Cs4SCl2 [Cmmm] was studied in r2SCAN+rVV10, where its formation energy equals -1.78 eV per atom. BaLaBiTe [P4/mmm] was studied in r2SCAN, where its formation energy equals -1.62 eV per atom. Within PBEsol, NbGe [Pnma] is found to have a formation energy of -0.32 eV per atom. MnFeN₂ [P4̄m2] was studied in r2SCAN, where its formation energy equals -0.32 eV per atom. TlLa2I2 [P-3m1] was studied in r2SCAN+rVV10, where its formation energy equals -1.19 eV per atom. HfNb₂Cu [C2/m] (no spin) was studied in r2SCAN, where its formation energy equals -0.06 eV per atom. Within r2SCAN, SrWO2N [Pmma] is found to have a formation energy of -2.21 eV per atom. Within r2SCAN, PtAlO₂ [R3̄m] is found to have a formation energy of -2.18 eV per atom.